With HSE06, we obtain for LaMo2Si2C (P4/mmm) an incompressibility of 183 GPa.